Simulation summary

Formula & Symmetry & System & Method & Remark & Surface energy [J/m2] \\
\hline
BNbO4 & I41/amd & (110) surface, 4.4 Å film & GGA-PBEsol & - & 1.48 \\
(100) monoclinic CoGe surface & - & 11.4-Å-thick slab & GGA-PBEsol & - & 2.02 \\
(010) NiCoSi$_{2}$ surface & Pmn2$_{1}$ & 10.3-Å-thick slab & r²SCAN & doubtful: it includes the strain energy of another functional's geometry & 2.86 \\
(100) AlGa$_{2}$As$_{3}$ surface & Imm2 & 10.1-Å-thick slab & rev-vdW-DF2 & doubtful: it includes the strain energy of another functional's geometry & 0.80 \\